DFT results

KMn(CN)3 (P2_1/c) / DFT-r2SCAN / n(K 3p) per atom summed over filled states: 6.0 / VBM-referenced center of mass of the occupied K 3p partial DOS: -13.80 eV / n(Mn 3d) per atom summed over filled states: 5.5 / VBM-referenced center of mass of the occupied Mn 3d partial DOS: -2.46 eV / n(C 2p) per atom summed over filled states: 2.5 / VBM-referenced center of mass of the occupied C 2p partial DOS: -4.82 eV
MgC20N2F28 (P-1) / r2SCAN+rVV10 / n(C 2p) per atom summed over filled states: 2.0 / VBM-referenced center of mass of the occupied C 2p partial DOS: -6.86 eV / n(N 2p) per atom summed over filled states: 4.0 / VBM-referenced center of mass of the occupied N 2p partial DOS: -3.01 eV / n(F 2p) per atom summed over filled states: 5.1 / VBM-referenced center of mass of the occupied F 2p partial DOS: -6.59 eV
KNa5I6 (C2/m) / r2SCAN+rVV10 / n(K 3p) per atom summed over filled states: 6.0 / VBM-referenced center of mass of the occupied K 3p partial DOS: -12.35 eV / n(I 5p) per atom summed over filled states: 5.7 / VBM-referenced center of mass of the occupied I 5p partial DOS: -0.91 eV
LiCd3 (P6_3/mmc) / DFT-r2SCAN / n(Cd 4d) per atom summed over filled states: 10 / cadmium 4d band centre (filled states only, Fermi level at zero): -9.32 eV
PbYAgS3 (C2/m) / DFT-r2SCAN / n(S 3p) per atom summed over filled states: 4.8 / VBM-referenced center of mass of the occupied S 3p partial DOS: -2.66 eV
Sr2IrCuN (P4/mmm) / DFT-r2SCAN / n(Ir 5d) per atom summed over filled states: 7.8 / iridium 5d band centre (filled states only, Fermi level at zero): -2.93 eV / n(Cu 3d) per atom summed over filled states: 9.9 / copper 3d band centre (filled states only, Fermi level at zero): -2.51 eV / n(N 2p) per atom summed over filled states: 4.3 / nitrogen 2p band centre (filled states only, Fermi level at zero): -5.09 eV
PbZn4SiTeO10 (Pnma) / DFT-r2SCAN / n(Si 3p) per atom summed over filled states: 0.9 / VBM-referenced center of mass of the occupied Si 3p partial DOS: -4.55 eV / n(Te 5s) per atom summed over filled states: 0.7 / VBM-referenced center of mass of the occupied Te 5s partial DOS: -9.81 eV / n(Te 5p) per atom summed over filled states: 1.2 / VBM-referenced center of mass of the occupied Te 5p partial DOS: -5.57 eV
Bi11O16(PO4) (P1) / DFT-r2SCAN / n(O 2p) per atom summed over filled states: 5.0 / VBM-referenced center of mass of the occupied O 2p partial DOS: -2.40 eV
RbBiMo2O8 (P2_1/c) / DFT-r2SCAN / n(Mo 4d) per atom summed over filled states: 3.4 / VBM-referenced center of mass of the occupied Mo 4d partial DOS: -3.99 eV / n(O 2p) per atom summed over filled states: 4.8 / VBM-referenced center of mass of the occupied O 2p partial DOS: -2.37 eV
PdCu3Zn4 (I4/mmm) / DFT-r2SCAN / n(Pd 4d) per atom summed over filled states: 9.6 / palladium 4d band centre (filled states only, Fermi level at zero): -3.50 eV / n(Cu 3d) per atom summed over filled states: 9.8 / copper 3d band centre (filled states only, Fermi level at zero): -3.29 eV / n(Zn 3d) per atom summed over filled states: 10 / zinc 3d band centre (filled states only, Fermi level at zero): -7.68 eV
Rh6AuIn5 (Cmmm) / DFT-r2SCAN / n(In 5p) per atom summed over filled states: 2.0 / indium 5p band centre (filled states only, Fermi level at zero): -4.04 eV
KSn(SO4)F (P-1) / DFT-r2SCAN / n(S 3p) per atom summed over filled states: 1.2 / VBM-referenced center of mass of the occupied S 3p partial DOS: -7.06 eV / n(O 2p) per atom summed over filled states: 4.9 / VBM-referenced center of mass of the occupied O 2p partial DOS: -3.84 eV / n(F 2p) per atom summed over filled states: 5.7 / VBM-referenced center of mass of the occupied F 2p partial DOS: -4.07 eV
Mg2HfZr3N6 (C2/m) / DFT-r2SCAN / n(Hf 5d) per atom summed over filled states: 2.2 / hafnium 5d band centre (filled states only, Fermi level at zero): -4.79 eV / n(Zr 4d) per atom summed over filled states: 2.3 / zirconium 4d band centre (filled states only, Fermi level at zero): -4.60 eV / n(N 2p) per atom summed over filled states: 4.4 / nitrogen 2p band centre (filled states only, Fermi level at zero): -4.67 eV
Rb3DyHo2O6 (C2/m) / DFT-r2SCAN / n(O 2p) per atom summed over filled states: 5.1 / VBM-referenced center of mass of the occupied O 2p partial DOS: -1.07 eV
Sr2Pd3AuSb4 (P-4m2) / DFT-r2SCAN / n(Sb 5p) per atom summed over filled states: 3.7 / antimony 5p band centre (filled states only, Fermi level at zero): -3.31 eV
Cu3Pd3Se8 (R-3m) / DFT-r2SCAN / n(Cu 3d) per atom summed over filled states: 9.6 / copper 3d band centre (filled states only, Fermi level at zero): -2.83 eV / n(Pd 4d) per atom summed over filled states: 8.7 / palladium 4d band centre (filled states only, Fermi level at zero): -3.99 eV / n(Se 4p) per atom summed over filled states: 4.5 / selenium 4p band centre (filled states only, Fermi level at zero): -3.55 eV
Zr4AuZn (P4/mmm) / DFT-r2SCAN / n(Zr 4d) per atom summed over filled states: 3.2 / zirconium 4d band centre (filled states only, Fermi level at zero): -1.63 eV / n(Au 5d) per atom summed over filled states: 9.5 / gold 5d band centre (filled states only, Fermi level at zero): -5.35 eV / n(Zn 3d) per atom summed over filled states: 9.9 / zinc 3d band centre (filled states only, Fermi level at zero): -7.34 eV
CaNi2P4 (Fddd) / DFT-r2SCAN / n(Ni 3d) per atom summed over filled states: 8.9 / nickel 3d band centre (filled states only, Fermi level at zero): -2.57 eV / n(P 3p) per atom summed over filled states: 3.7 / phosphorus 3p band centre (filled states only, Fermi level at zero): -4.88 eV
K4YU3S8 (R-3m) / r2SCAN+rVV10 / n(K 3p) per atom summed over filled states: 6.0 / potassium 3p band centre (filled states only, Fermi level at zero): -15.19 eV / n(Y 4d) per atom summed over filled states: 1.7 / n(U 6d) per atom summed over filled states: 2.1 / n(U 5f) per atom summed over filled states: 3.1 / uranium 5f band centre (filled states only, Fermi level at zero): -0.62 eV
C24H21F2NO3 (P1) / r2SCAN+rVV10 / n(C 2p) per atom summed over filled states: 2.8 / VBM-referenced center of mass of the occupied C 2p partial DOS: -4.95 eV / n(H 1s) per atom summed over filled states: 0.7 / VBM-referenced center of mass of the occupied H 1s partial DOS: -5.80 eV / n(O 2p) per atom summed over filled states: 4.6 / VBM-referenced center of mass of the occupied O 2p partial DOS: -4.10 eV
CrCo2Rh (I-4m2) / DFT-r2SCAN / n(Cr 3d) per atom summed over filled states: 5.0 / chromium 3d band centre (filled states only, Fermi level at zero): -2.47 eV / n(Co 3d) per atom summed over filled states: 7.7 / cobalt 3d band centre (filled states only, Fermi level at zero): -2.70 eV / n(Rh 4d) per atom summed over filled states: 8.3 / rhodium 4d band centre (filled states only, Fermi level at zero): -3.30 eV
Tl2ZrI4Br2 (C2/m) / r2SCAN+rVV10 / n(Br 4p) per atom summed over filled states: 5.3 / VBM-referenced center of mass of the occupied Br 4p partial DOS: -2.07 eV
MgZr2Ir3 (P4/mmm) / DFT-r2SCAN / n(Zr 4d) per atom summed over filled states: 3.0 / zirconium 4d band centre (filled states only, Fermi level at zero): -3.55 eV / n(Ir 5d) per atom summed over filled states: 8.1 / iridium 5d band centre (filled states only, Fermi level at zero): -3.23 eV
SmBi2O4Cl (P4/mmm) / DFT-r2SCAN / n(O 2p) per atom summed over filled states: 5.0 / VBM-referenced center of mass of the occupied O 2p partial DOS: -2.10 eV / n(Cl 3p) per atom summed over filled states: 5.6 / VBM-referenced center of mass of the occupied Cl 3p partial DOS: -1.82 eV
PrPd2Al (Pnma) / DFT-r2SCAN / n(Pr 5d) per atom summed over filled states: 2.1 / praseodymium 5d band centre (filled states only, Fermi level at zero): -2.49 eV / n(Pd 4d) per atom summed over filled states: 9.3 / palladium 4d band centre (filled states only, Fermi level at zero): -3.33 eV / n(Al 3p) per atom summed over filled states: 2.1 / aluminum 3p band centre (filled states only, Fermi level at zero): -2.70 eV
La2Pd2Al (P4/mbm) / DFT-r2SCAN / n(La 5d) per atom summed over filled states: 2.1 / lanthanum 5d band centre (filled states only, Fermi level at zero): -2.34 eV / n(La 4f) per atom summed over filled states: 0.2 / lanthanum 4f band centre (filled states only, Fermi level at zero): -2.09 eV / n(Pd 4d) per atom summed over filled states: 9.2 / palladium 4d band centre (filled states only, Fermi level at zero): -3.45 eV
C12H20Ca2CuN6O22 (P-1) / r2SCAN+U+rVV10 / n(N 2p) per atom summed over filled states: 2.8 / VBM-referenced center of mass of the occupied N 2p partial DOS: -5.23 eV / n(H 1s) per atom summed over filled states: 0.4 / VBM-referenced center of mass of the occupied H 1s partial DOS: -6.63 eV
CaO2 (C2/c) / DFT-r2SCAN / n(O 2p) per atom summed over filled states: 4.7 / VBM-referenced center of mass of the occupied O 2p partial DOS: -2.95 eV
C6H6Cl2KNO3S (P2_1/c) / r2SCAN+rVV10 / n(K 3p) per atom summed over filled states: 6.0 / VBM-referenced center of mass of the occupied K 3p partial DOS: -11.63 eV / n(C 2p) per atom summed over filled states: 2.8 / VBM-referenced center of mass of the occupied C 2p partial DOS: -4.81 eV / n(O 2p) per atom summed over filled states: 4.9 / VBM-referenced center of mass of the occupied O 2p partial DOS: -3.62 eV
InSb2Se4Cl (C2/m) / r2SCAN+rVV10 / n(In 5s) per atom summed over filled states: 1.0 / VBM-referenced center of mass of the occupied In 5s partial DOS: -5.91 eV / n(In 5p) per atom summed over filled states: 1.5 / n(Sb 5s) per atom summed over filled states: 1.9 / VBM-referenced center of mass of the occupied Sb 5s partial DOS: -8.22 eV / n(Sb 5p) per atom summed over filled states: 2.5
AgZn3InS5 (P1) / DFT-r2SCAN / n(In 5p) per atom summed over filled states: 1.5 / n(S 3p) per atom summed over filled states: 5.1 / VBM-referenced center of mass of the occupied S 3p partial DOS: -2.83 eV
Ir2PdZn6 (P-31m) / DFT-r2SCAN / n(Ir 5d) per atom summed over filled states: 8.5 / iridium 5d band centre (filled states only, Fermi level at zero): -2.62 eV / n(Pd 4d) per atom summed over filled states: 9.6 / palladium 4d band centre (filled states only, Fermi level at zero): -3.31 eV / n(Zn 3d) per atom summed over filled states: 10 / zinc 3d band centre (filled states only, Fermi level at zero): -7.71 eV